Calculated properties

When monoclinic (P21/c) HfO2 with Ca on 3.12% of the cation sites and compensating vacancies on 1.56% of the O sites (clamped to the polar phase's (111) plane at 0% biaxial strain, in its own lowest orientation, one quasi-random Hf31CaO63 cell) is calculated with DFT-PBEsol (remark: not checked against measurements; the monoclinic phase is strongly distorted), the orientationally averaged static dielectric constant, clamped cell is 25.5, the low-frequency clamped dielectric constant normal to the film, long axis at about 55° and twofold axis at about 55° to the normal, normal within its acute angle is 20.8, the average high-frequency dielectric constant ε∞ is 4.87, the smallest eigenvalue of the static εr tensor at zero strain change is 16.0, the intermediate principal clamped static permittivity ε^S is 22.8 and the largest principal low-frequency dielectric constant, clamped (fixed strain) is 37.6.